{"compound": "CInZr2 MAX phase", "system": "hole transport", "method": "HSE06 + spin-orbit coupling", "Seebeck coefficient at 900 K (doping 1e+18 per cm³) [μV/K]": 7, "Seebeck coefficient at 900 K (doping 1e+19 per cm³) [μV/K]": 7, "Seebeck coefficient at 900 K (doping 1e+20 per cm³) [μV/K]": 7, "Seebeck coefficient at 900 K (doping 1e+21 per cm³) [μV/K]": 10}